Computed values

Compound; Space group; Case; Method; Remark; Result
As1 Au1 O6 Sr2; C2/m, No. 12; (010) plane strained biaxially by +0.75%; HSE06; -; "theoretical lowest direct bandgap 3.249 eV; hole conductivity effective mass (directional harmonic mean) 3.092 m₀; strain energy Es 0.880 meV/atom; mean biaxial stress (tension positive) 1.665 GPa"
NiSeO3; Pnma; -4.5% biaxial strain in the (001) plane; PBEsol; "not the ground state; doubtful"; me* 3.67 m₀
C7H3F2N; P21/m, No. 11; 1 GPa; r2SCAN+D3(BJ); without LO-TO splitting; maximum zone-center phonon frequency (no LO-TO splitting) 3255 cm-1
InScN2; Pmc21; on the lattice of InGaN2; PET-OMAD-S (machine-learned potential); -; compression modulus 211 GPa
Sc3YSe3S3; R3; -; MS0; -; me* 1.18 m₀
Ge1 Hf1 Ir1 Mn1; F-43m, No. 216; -; PBEsol; without LO-TO splitting; maximum zone-center phonon frequency (no LO-TO splitting) 229 cm-1
ordered Mg0.5Zn0.5In; R-3m, No. 166; -; PBEsol; doubtful: the k-mesh, or the interpolation on it, may be too coarse; density of states within about 0.2 eV of the Fermi energy 0.325 states/eV per atom
C2 Cs1 Cu1; P4/mmm, No. 123; -; LDA; -; me* 0.47 m₀
Cd5 Hg2 S4 Se3; R3m, No. 160; same cell size and shape as Hg2Zn5S4Se3; HSE06; -; theoretical lowest direct bandgap 1.155 eV
VFePdNi; P2/m; on the lattice of MnFePdNi; r2SCAN; -; net magnetization 1.34 μB/atom
As2 In4 N1 P1; P3m1, No. 156; 4 GPa; LDA; -; theoretical band-gap energy 0.00 eV
Ag1 Si2 Ti1; P4/nmm, No. 129; -; PET-OMat-S (machine-learned potential); -; formation energy from the elements -0.24 eV atom⁻¹
Ga1 Ni6 Ta1; P4/mmm, No. 123; -; r2SCAN; -; formation energy from the elements -0.34 eV atom⁻¹
F1 Nb1 O3 Rb2; I4mm, No. 107; -; vdW-DF2; -; formation energy from the elements -2.92 eV atom⁻¹
Fe4Ir2GaSn; P-4m2; -; PBEsol; -; formation energy from the elements -0.09 eV atom⁻¹
Ba2 Ca1 O6 Os1; I4/m, No. 87; -; PBEsol; not the ground state; "density of states within about 0.2 eV of the Fermi energy 0.518 states/eV per atom; spin polarization P close to the Fermi level 62.55 %; largest atomic spin magnetic moment 0.797 μ_B"